We ran DFT-HSE06 on the (010) surface of Ga3Al2P4Sb [Cm] (3.9 Å film) and found that its computed bandgap energy is 2.51 eV.
We ran DFT-PBEsol on a (001) slab of Zr₂VMnGe₂ [P-4m2] (7.1-Å-thick slab) and found that its computed bandgap energy is 0.00 eV.
When AlGa₄NP₄ [Cm] is calculated with SCAN, the computed bandgap energy is 0.57 eV.
We ran HSE12s on a (110) slab of Hf₂Zr₃C₂N₃ [I4/mmm] (6.9-Å-thick slab) and found that its computed bandgap energy is 0.00 eV.